Computed values

r2SCAN+U predicts that Nb$_{4}$MnO$_{12}$ (P1) (at 300 K) has a cubic forces at classical thermal displacements percent of harmonic of 14, a four phonon percent of heat carrying phonons scattering of 6 and a tunnelling percent of conductivity of 9. r²SCAN gives B$_{2}$SO$_{6}$ (Ibam) (at 300 K) a cubic forces at classical thermal displacements percent of harmonic of 12, a four phonon percent of heat carrying phonons scattering of 14 and a tunnelling percent of conductivity of 8. r²SCAN gives ScZn$_{2}$SbO$_{6}$ (R3) (at 300 K) a cubic forces at classical thermal displacements percent of harmonic of 16, a four phonon percent of heat carrying phonons scattering of 17 and a tunnelling percent of conductivity of 10. r²SCAN gives BaNi2S4 (P21/m) (at 300 K) a cubic forces at classical thermal displacements percent of harmonic of 17, a four phonon percent of heat carrying phonons scattering of 5 and a tunnelling percent of conductivity of 3. r2SCAN+rVV10 predicts that MnAs$_{2}$S$_{4}$ (C2/m) (at 300 K) has a cubic forces at classical thermal displacements percent of harmonic of 19, a four phonon percent of heat carrying phonons scattering of 7 and a tunnelling percent of conductivity of 13. r2SCAN+rVV10 gives GaInSeS (P$\bar{3}$m1) (at 600 K) a cubic forces at classical thermal displacements percent of harmonic of 25, a four phonon percent of heat carrying phonons scattering of 22 and a tunnelling percent of conductivity of 1. r²SCAN predicts that Zn$_{2}$SiO$_{5}$ (Imm2) (at 300 K) has a cubic forces at classical thermal displacements percent of harmonic of 16, a four phonon percent of heat carrying phonons scattering of 28 and a tunnelling percent of conductivity of 8. r2SCAN+U gives PrCrO3 (Pnma) (at 300 K) a cubic forces at classical thermal displacements percent of harmonic of 14, a four phonon percent of heat carrying phonons scattering of 5 and a tunnelling percent of conductivity of 5.